Simulation summary

According to PBEsol+D3(BJ), 8H-zinc sulfide (+2% equibiaxial strain in (0001)) has a theoretical band gap of 2.2 eV. When unstrained ZnS (8H, P63mc) is measured, the band gap is 3.83 eV.
At the DFT-PBE level, Au<sub>2</sub>GeS<sub>4</sub>Zn (I-42m) (under 6 GPa pressure) shows a theoretical band gap of 0.0 eV.
According to DFT (LDA), trigonal Mo2SSeTe2 (P3m1) ((0001) in-plane biaxial strain of +1.5%, no out-of-plane cell relaxation) has a theoretical band gap of 0.2 eV.
According to LAK, ordered Si$_{0.5}$Sn$_{0.5}$ (P6$_{3}$mc) has a theoretical band gap of 0.7 eV.
According to DFT-PBEsol, VGe3 (Pm-3n) (+1.5% uniaxial strain along [111], other dimensions held) has a theoretical band gap of 0.0 eV.
According to optB88-vdW, In6PAs2Sb3 (Cm) (+1% biaxial strain in the (100) plane) has a theoretical band gap of 0.0 eV.
At the DFT-HSE06 level, Ge$_{4}$S$_{2}$SeTe (Pm) (Pm configuration, 44% heteroatomic pairs) shows a theoretical band gap of 0.6 eV.
At the DFT-PBEsol level, Ra2SrP2O8 (R-3m) shows a theoretical band gap of 5.2 eV.
According to PW91, a freestanding sheet of aluminum phosphide has a theoretical band gap of 2.3 eV.
According to revPBE, rhombohedral barium titanate (R3m) has a theoretical band gap of 2.6 eV. As measured, BaTiO3 (tetragonal, P4mm) has a band gap of 3.26 eV (298 K).
At the DFT-HSE06 level, YGaAlN$_{3}$ (P3m1) shows a theoretical band gap of 2.9 eV.
According to DFT-HSE06, CuGaAsCl (I212121) (remark: doubtful: the step to a band edge, which was taken from another method's bands, may not hold here) has a theoretical band gap of 1.2 eV.